{"formula": "Sc-Ta-Ru compound Sc₃TaRu₄", "sg": "Im3̄m", "xc": "DFT-r2SCAN", "density [g/cm³]": 9.35, "energy above competing phases [meV/atom]": 9, "cohesive energy [eV/atom]": 6.30, "states at Fermi level [per eV per atom]": 0.38}
{"formula": "Sr-Ir-Ga compound Sr₂Ir₃Ga₉", "sg": "C2/c", "xc": "DFT-r2SCAN", "shear modulus [GPa]": 62, "Young's modulus [GPa]": 156}
{"formula": "K-Mg-Bi compound KMgBi", "sg": "P4/nmm", "xc": "DFT-r2SCAN", "change of the gap with temperature near 300 K at a fixed lattice, with r2SCAN's phonons [meV/K]": -0.269}
{"formula": "Ag-Cd compound AgCd₅", "sg": "Cm", "xc": "DFT-r2SCAN", "product of λ and the phonons' mean square energy in r2SCAN, with any correction for spin-orbit coupling [meV²]": 30, "logarithmic mean energy of the phonons that couple in r2SCAN, with any correction for spin-orbit coupling [meV]": 8.7}
{"formula": "SnV2O6", "sg": "P-31m", "xc": "DFT-r2SCAN", "chroma C*": 12, "lightness L*": 49, "redness a*": -4, "yellowness b*": -11, "share of sunlight that a flat surface absorbs [%]": 74, "transmittance of daylight through a film 10 nm thick [%]": 89}
{"formula": "InMg₂SbN₄", "sg": "Pmn2₁", "xc": "DFT-HSE06", "lattice thermal conductivity in its best direction at 300 K by the Boltzmann equation in HSE06 [W/(m K)]": 62.55}
{"formula": "Ga₂SbP", "sg": "I4̄2d", "case": "temperature: 300, mass of: P, mass: 70.0", "xc": "Boltzmann equation in the hybrid HSE06, with P's mass set to 70", "share of the lattice thermal conductivity that is tunnelling between modes at 300 K by the Boltzmann equation in HSE06, with one element's mass changed [%]": 1.00, "share of the heat-carrying phonons' scattering that is by four-phonon collisions at 300 K by the Boltzmann equation in HSE06, with one element's mass changed [%]": 8.0, "free path beyond which half of the heat is carried at 300 K by the Boltzmann equation in HSE06, with one element's mass changed [nm]": 186.4, "lattice thermal conductivity along a at 300 K by the Boltzmann equation in HSE06, with one element's mass changed [W/(m K)]": 23.44, "lattice thermal conductivity along b at 300 K by the Boltzmann equation in HSE06, with one element's mass changed [W/(m K)]": 23.44, "lattice thermal conductivity along c at 300 K by the Boltzmann equation in HSE06, with one element's mass changed [W/(m K)]": 21.54}
{"formula": "Ta-Ir compound Ta₈Ir", "sg": "I4/mmm", "xc": "the Boltzmann equation for a metal (on r²SCAN's electron-phonon coupling, with PBEsol's spin-orbit correction)", "mean free path of electrons at 300 K in r2SCAN, with any correction for spin-orbit coupling [nm]": 3.9, "phonon-limited resistivity at 300 K in r2SCAN, with any correction for spin-orbit coupling [μΩ cm]": 28.57, "resistivity at 300 K of a square wire 8 nm wide in r2SCAN, with any correction for spin-orbit coupling [μΩ cm]": 22.4, "Drude lifetime of the electrons at 300 K in r2SCAN, with any correction for spin-orbit coupling [fs]": 6.8, "ratio of the highest to the lowest resistivity by direction": 2.46, "phonon-limited resistivity at 300 K along the best direction [μΩ cm]": 17.25}
{"formula": "Ba₂YIrO₆ (barium yttrium iridium oxide)", "sg": "Fm3̄m", "xc": "DFT-r2SCAN", "depth of absorption at 30.4 nm by TDDFT [nm]": 18.5, "depth of absorption at 58.4 nm by TDDFT [nm]": 5.2, "reflectance at 30.4 nm by TDDFT [%]": 1.94, "reflectance at 58.4 nm by TDDFT [%]": 14.7}
{"formula": "LiOsF₆ (lithium osmium fluoride)", "sg": "R3̄", "case": "wavelength: 193", "xc": "DFT-HSE06", "refractive index at 193 nm on HSE06's bands": 2.48, "birefringence at 193 nm on HSE06's bands": 0.132}
{"formula": "Hf-Pt-Al compound Hf₆PtAl₂", "sg": "P6̄2m", "xc": "DFT-r2SCAN", "shear modulus [GPa]": 71, "Young's modulus [GPa]": 181}
{"formula": "yttrium digermanate (Y₂Ge₂O₇)", "sg": "P2₁/c", "case": "(010) surface", "xc": "DFT-r2SCAN", "ionization potential [eV]": 6.72}